Hf0.5Zr0.5O2(001) thin-film capacitor (monoclinic P21/c phase, Rh(110) electrodes, short-circuited), 8 cation planes thick, ordered alloy, clamped to the polar phase's lattice, twofold axis a along the polar phase's long axis, fcc Rh strained to fit the film, abrupt single-domain model | r2SCAN+rVV10 (remark: not checked against measurements) | Pz(mid-film structure) − Pz(cubic fluorite) at zero field 0.2 μC cm⁻² | displacement field D in the middle of the film 0.3 μC cm⁻² | mid-film ε⊥ (vs. bulk clamped to the film's in-plane lattice) 0.5 %
wurtzite ZnO(0001) slab between two NiAl(110) contacts held at equal potential, 8 cation planes thick, CsCl-type NiAl strained to fit the film, abrupt single-domain model | r2SCAN+rVV10 (remark: not checked against measurements; carriers spilled into the film in r2SCAN+rVV10, so barriers and fields reflect a pinned band edge, not the interface) | normal component of the zero-field polarization for the geometry of the film's central layers, measured from the centrosymmetric layered hexagonal structure 88.1 μC cm⁻² | displacement field D in the middle of the film 90.8 μC cm⁻²